CoCu in R$\bar{3}$m, #166 was studied in SevenNet-0 (machine-learned potential), where its bulk modulus equals 173 GPa. Within PET-OMat-S (machine-learned potential), Ca$_3$FeN$_3$ in Cmcm, #63 is found to have a bulk modulus of 83 GPa. Within SevenNet-l3i5 (machine-learned potential), PdIn in Pm-3m is found to have a bulk modulus of 115 GPa. Within MACE-MPA-0 (machine-learned potential), BaSnCuSe3 in P21/m is found to have a bulk modulus of 32 GPa.